Q: What does r2SCAN+rVV10 give for a Pca2_1 HfO$_2$ (001) slab in vacuum (3 cation layers) (polar axis along c, clean surfaces) (remark: not checked against measurements; it may have no barrier to the lower form; only metastable)?
A: The vacuum level at the polarization's positive face minus that at its negative face is -2.63 eV.